DFT results

Al2Ga4SbPAs4 [C2, #5]; GGA-PBE (remark: doubtful: it includes the strain energy of another functional's geometry); energy of mixing from Ga2AlPAs2 and Ga2AlSbAs2 in the C2 structure 2.012 meV/atom